DFT results

trigonal SrNiTeO6 (#149) by r2SCAN -> electron effective mass 2.27 electron masses
BaCaCdPAs (Cmc21), (100) surface, 8.7 Å film by HSE06 -> calculated band gap 1.33 eV
rhombohedral Sc2GeS (#166), (10-10) face, 6.4 Å slab by PET-OMat-S (machine-learned potential) -> surface energy 1.33 J/m²
tetragonal Ge3N4 (#141), Mo-for-Ge substitution (MoGe) (6-fold site), sublattice concentration 1/12 by RS-DDH (remark: doubtful: the moment doesn't fit the electron count, so bands are partly filled on this k-mesh) -> calculated widest gap near the Fermi level 0.560 eV, calculated gap between filled and empty levels 0.000 eV, net spin moment of the cell 1.5 μB, largest spin moment on one atom 1.271 μB